Calculated properties

According to r²SCAN, EuAu3 in P6_3/mmc has a maximum magnetic moment on an individual atom of 6.74 μ_B, a magnetization of 0.00 T, a spin polarization ratio at the Fermi energy (absolute value) of 0.0 % and an energetic preference for ferromagnetism over the lowest-lying alternative ordering of -4 meV per magnetic atom.